crystal, case, functional, remark, result
Ir(CH3C(O)CC(CH3)O)(acac)2 adsorbed on Ir(111) precovered with 15.5 Si per nm², "1.61 nm² cell, acac: acetylacetonate", RPBE//rev-vdW-DF2, the same calculation in rev-vdW-DF2 missed its lab check on clean surfaces; an adsorbed state may be short-lived, "formation energy ΔEf with respect to solid iridium and gaseous CH4, H2O and H2 21.64 eV"
O adatom on the Ru(0001) surface with an initial O areal density of 5.0 nm⁻², periodic surface cell of 1.59 square nanometres, rev-vdW-DF2, this method missed its lab check on clean surfaces, ΔEf [H2O(g)/H2(g) reference] -0.08 eV
SiH3SiH2 adsorbed on Mo(110) with an F precoverage of 10.7 nm⁻², periodic surface cell of 1.12 square nanometres, optB88-vdW//rev-vdW-DF2, "the same calculation in rev-vdW-DF2 missed its lab check on clean surfaces; the layer rearranges into a higher form than its reference, and a lower one may exist; the layer has a lower arrangement that the search missed", ΔEf [SiH4(g)/H2(g) reference] -1.76 eV; ΔE_ads relative to the clean surface (positive = weaker adsorption) 0.34 eV
RhCl(PF3) adsorbed on Rh(111) with an O precoverage of 6.0 nm⁻², periodic surface cell of 1.01 square nanometres, rev-vdW-DF2, this method missed its lab check on clean surfaces, "ΔE_form, energy zero set by solid Rh and HCl, HF, PH3 and H2 gases -2.31 eV; ΔE_ads relative to the clean surface (positive = weaker adsorption) 0.90 eV"
interstitial O in amorphous InGaZnO4, "at a site where it rests at charge 0 as a peroxide ion, with O bonded to Ga at 1.91 Å, In at 2.13 Å, and O bonded to In at 2.19 Å, In at 2.33 Å, Fermi level at the conduction band minimum, against ½O2", HSE06, "a learned potential made the glass; not checked against measurements, and a related check on crystals missed; one site in one model", formation energy in charge state 0 0.93 eV
CH3CC adsorbed on Al/Ni-terminated NiAl(110) precovered with 12.8 Al per nm², 0.94 nm² cell, rev-vdW-DF2, this method missed its lab check on clean surfaces, ΔEf [CH4(g)/H2(g) reference] 3.83 eV; ΔE_ads relative to the clean surface (positive = weaker adsorption) 0.30 eV